First-principles data

monoclinic InSbSe (space group No. 8), Te substituting for Se (TeSe) (site 2 of 2), 1-in-12 replacement by PBEsol+D3(BJ) (remark: doubtful: it includes the strain energy of another functional's geometry) => ΔE_sub 0.54 eV